DFT results

Within HSE06, Sn₆CoLa (space group P4/mmm) is found to have a ΔE_f of -0.02 eV per atom. ZnNi₂Mn (space group R3̄m) was studied in MACE-MPA-0 (machine-learned potential) (remark: not the ground state), where its ΔE_f equals -0.19 eV per atom.